DFT results

[r²SCAN ΔSCF on r²SCAN+rVV10 geometries] chlorinated rutile TiO2(110), with 2.6 terminal Cl and 2.6 bridging Cl per nm², O atom (bonded to Ru, and to Ti of the surface; one of 2 alike) of intact adsorbed RuO4, surface coverage 0.87 nm⁻² (remark: not checked against measurements): ΔBE_initial(O 1s) vs. O bonded to Ru in RuO4(g) = 1.24 eV
[r²SCAN ΔSCF on r²SCAN+rVV10 geometries] α-cristobalite SiO2(101) with 4.9 Q³ silanols/nm², O atom (in C6H18N3O3Zr; bonded to O and C; accepting an H bond from O) of the adsorbed product of the step O-Zr(NMe2)3* + O3 → O-Zr(NMe2)2(NMeCH2-OOOH)* (earlier: Zr(NMe2)4 binds at O-H and loses NMe2 as HNMe2), surface coverage 0.61 nm⁻² (remark: not checked against measurements; the product may have lower forms): initial-state O 1s CLS vs O bonded to O in O3(g) = -0.76 eV
[r²SCAN ΔSCF on r²SCAN+rVV10 geometries] surface-fluorinated (-111)-oriented monoclinic HfO2 (fluorine areal density 18.3 nm⁻²), O atom (bonded to C, and to Hf of the surface) of intact adsorbed dicobalt hexacarbonyl tert-butylacetylene, surface coverage 0.76 nm⁻² (remark: its lab check passed, but had no case like this; the surface is metastable, as it has a lower form; a bond of the surface opens): initial-state O 1s chemical shift referenced to the substrate signal = 1.41 eV